Compound & Symmetry & Theory & n(Ni 3d) per atom summed over filled states & Centroid of the occupied Ni 3d PDOS (EF = 0) [eV] \\
\hline
La₄Co₂Ni₅ & P2/m, monoclinic & r2SCAN & 8.9 & -1.83 \\